DFT results

Ge₃VW₄ (I4/mcm), -1.5% (001) biaxial strain
functional: r2SCAN
volume: 14.5 A^3/atom

ordered In₀.₈₇₅Ga₀.₁₂₅Sb (P4̄m2)
functional: PET-MAD-S 1.6+D3(BJ) (machine-learned potential)
E_form: -0.20 eV atom⁻¹

Br₂Cl₄CsIrRb (I4̄m2), +3.6% (001) biaxial strain
functional: optB88-vdW
remark: doubtful: the smearing may have much effect on the result
density of states within about 0.2 eV of the Fermi energy: 1.140 states/eV per atom
max. atomic spin moment m_s: 0.000 Bohr magnetons

ordered BaCuCrTe₀.₅S₂.₅ (Pm)
functional: PBEsol+DMFT
maximum dynamically screened moment of a d shell in the paramagnetic state: 3.219 Bohr magnetons
largest instantaneous d-shell moment m_inst: 3.414 Bohr magnetons

Mo2ZrSe5Te (P3m1)
functional: r2SCAN
density of states within about 0.2 eV of the Fermi energy: 0.350 states/eV per atom

Ti2FeCo2 (Immm)
functional: PBEsol
longest Fe bond length in the first coordination shell: 2.296 Å

In₃La₂Pd₄Si (P4̄m2)
functional: r2SCAN+SOC
remark: doubtful
density of states within about 0.2 eV of the Fermi energy: 0.554 states/eV per atom

HgLi₈ (I4/mmm)
functional: AM05
remark: doubtful: the k-mesh, or the interpolation on it, may be too coarse
density of states within about 0.2 eV of the Fermi energy: 0.402 states/eV per atom

Al₃CuNi₂Y₃ (P6̄2m)
functional: SevenNet-0 (machine-learned potential)
single-crystal elastic constant C44: 32.62 GPa
Voigt-Reuss-Hill Poisson ratio ν_VRH: 0.378
v_L (polycrystal): 4.726 km s⁻¹
polycrystalline transverse sound velocity: 2.095 km s⁻¹
Debye temperature from elastic wave velocities: 266.7 K

Ag₂InSbSe₄ (Ama2)
functional: EV93
orientationally averaged effective hole mass (harmonic average): 0.759 mₑ

C₄H₈N₃O₄As (P1), under 2 GPa pressure
functional: N12
orientationally averaged effective hole mass (harmonic average): 4.635 mₑ

B₂CoIrSc (I4̄m2)
functional: MACE-MPA-0 (machine-learned potential)
volume: 11.2 A^3/atom

Fe₂Ni₃Pd₄ (C2/m)
functional: PET-OMat-S (machine-learned potential)
E_form: -0.05 eV atom⁻¹

Co₃Ge₂Si₂Zr (Pm)
functional: r2SCAN+rVV10
volume: 13.5 A^3/atom

ordered VMo₀.₅W₀.₅S₄ (Pmm2)
functional: rVV10
incompressibility: 55 GPa

Hf3S2Te4 (P3m1)
functional: r2SCAN+D3(BJ)
volume: 27.8 A^3/atom

NOSn₆ (R3̄)
functional: PBEsol
volume: 21.1 A^3/atom

Ga₂Se₂Te (I4₁md), -1.5% (001) biaxial strain
functional: HSE06
calculated minimum direct band gap: 2.623 eV
orientationally averaged effective hole mass (harmonic average): 0.456 mₑ
energy difference ΔE with respect to the unstrained lattice: 2.667 meV per atom
average in-plane normal stress (+ tensile, − compressive): -1.004 GPa

CdCu₂Se₄Si (Ama2), using the Cu₂CdSiS₄ cell parameters
functional: r2SCAN
nearest-neighbor distance averaged over all atoms: 2.284 Å
mean first-shell distance at the Se site: 2.335 Å

CNNbTa (R3̄m)
functional: PBEsol
E_form: -0.94 eV atom⁻¹

rocksalt cadmium monosulfide, (110) biaxial strain, ε_∥ = -4.5%, ε_⊥ = 0
functional: r2SCAN
energy difference ΔE with respect to the unstrained lattice: 58.26 meV per atom
average in-plane normal stress (+ tensile, − compressive): -10.93 GPa

Ca₄O₁₀Zr₃ (I4/mmm), under 6 GPa pressure
functional: PBEsol
calculated minimum direct band gap: 3.346 eV

Cd3MnS3Se (P4/mmm)
functional: TM
remark: not the ground state; doubtful
extinction coefficient k at 589 nm: 0.097

ClCsGeO₆ (P312), uniaxial [112̄0] strain of +0.8%
functional: PBEsol
electron band mass: 0.71 mₑ